r²SCAN with HSE06 band edges run on K2NiF4-type Ba2ZrO4, Al incorporated on the Zr sublattice (AlZr) (remark: further charges may be stable) finished: emission FWHM at room temperature for electron capture in charge state 0 = 0.60 eV
r²SCAN+rVV10 with HSE06 band edges run on AlPS4 (No. 112), Cl incorporated on the S sublattice (ClS) finished: spectral width of the emission at room temperature (h⁺ capture, initial q = -1) = 0.49 eV
r²SCAN with HSE06 band edges run on La3YO6 (Ia-3), Y on La's site finished: emission FWHM at room temperature for electron capture in charge state +1 = 0.59 eV
r²SCAN+rVV10 with HSE06 band edges run on PtO2 (No. 186), vacancy on the O sublattice (VO), Wyckoff position 2a (0, 0, 0.11) finished: spectral width of the emission at room temperature (h⁺ capture, initial q = -1) = 0.30 eV
r²SCAN with HSE06 band edges run on cubic BaZrO3 (No. 221), vacancy on the O sublattice (VO) (remark: further charges may be stable) finished: spectral width of the emission at room temperature (h⁺ capture, initial q = +1) = 0.59 eV